LDA on r²SCAN+rVV10 geometries run on free-standing GeO2(101) thin film (rutile, P42/mnm, 6 cation layers), 2×1 supercell, 2 HF adsorbed on each surface per 46 Å² cell (remark: not checked against measurements; sensitive to the arrangement of H) finished: magnitude of the difference between its faces' vacuum levels = 0.00 eV
optB88-vdW//rev-vdW-DF2 run on the reaction Hf(CH3)(Cp)* → Hf(Cp)* + CH3* on Si-terminated HfSi(210) (axes b < c < a) (remark: the same calculation in rev-vdW-DF2 missed its lab check) finished: activation barrier from the adsorbed reactant = 1.39 eV